{"formula": "rhombohedral Ga7P3As4", "sg": "R3m", "xc": "mBEEF", "remark": "doubtful: it includes the strain energy of another functional's geometry", "E_form [eV atom⁻¹]": -0.43}